Computed values

CH3CHNCH3* on Al-terminated θ-CuAl2(001) by rev-vdW-DF2 -> shortest bond from adsorbate C to surface Al 2.04 Å, shortest bond from adsorbate N to surface Al 1.99 Å, C-C bond length within the adsorbate 1.53 Å, longest C-N bond length within the adsorbate 1.51 Å